crystal; case; method; remark; result
P in place of one Cu atom 2.1 Å below the Cu(111) surface; -; BEEF-vdW on rescaled rev-vdW-DF2 geometries; the same calculation in rev-vdW-DF2 missed its lab check on pure metals; "substitutional impurity formation energy (μ_P set by gaseous PH₃ minus 3/2 H₂, μ_Cu by bulk solid Cu) 0.06 eV; ΔE_seg (this site minus the equivalent site at 4.1 Å depth) 0.02 eV"
Sn substituting for one Rh atom at a depth of 0.2 Å in Al/Rh-terminated RhAl(110); Sn relaxes off the site; rev-vdW-DF2; this method missed its lab check on pure metals; "impurity formation energy E_form for Sn in place of Rh, relative to the elemental solids α-Sn and Rh 1.16 eV; ΔE_seg (this site minus the equivalent site at 4.3 Å depth) -3.28 eV"
Zn in place of one Si atom 2.5 Å below the Ni/Si-terminated NiSi(111) surface; axes b < a < c; BEEF-vdW on rescaled rev-vdW-DF2 geometries; the same calculation in rev-vdW-DF2 missed its lab check on pure metals; "Zn-for-Si substitution energy vs. solid zinc and silicon 0.72 eV; ΔE_seg (this site minus the equivalent site at 4.9 Å depth) 0.13 eV"
Cl in place of one Si atom 5.4 Å below the Si-terminated C49-TiSi2(021) surface; axes a < c < b; BEEF-vdW on rescaled rev-vdW-DF2 geometries; "the same calculation in rev-vdW-DF2 missed its lab check on pure metals; the real surface would probably be partly covered by its own adatoms"; ΔE for host + HCl(g) → host with Cl replacing one Si + ½ H₂(g) + Si(s) 2.94 eV
Si_Ta substitutional defect in amorphous Ta₄N₅; mean over sites; DFT (r2SCAN); "not checked against measurements; a learned potential made the glass"; ΔE_sub, reference: bulk Si, bulk Ta 1.14 eV
Ag substituting for one Si atom at a depth of 4.6 Å in Si-terminated NiSi₂(111); -; r²SCAN+rVV10 on rescaled rev-vdW-DF2 geometries; the same calculation in rev-vdW-DF2 missed its lab check on pure metals; Ag-for-Si substitution energy vs. solid silver and silicon 0.70 eV
one ruthenium atom incorporated on the titanium sublattice of Al₃Ti at 4.0 Å below the aluminum-terminated (110) face; -; r²SCAN+rVV10 on rescaled rev-vdW-DF2 geometries; the same calculation in rev-vdW-DF2 missed its lab check on pure metals; Ru-for-Ti substitution energy vs. solid ruthenium and titanium -0.19 eV
Ir_Ti substitutional defect in amorphous TiN; mean over sites; DFT (r2SCAN); "not checked against measurements; a learned potential made the glass"; ΔE_sub, reference: bulk Ir, bulk Ti 3.46 eV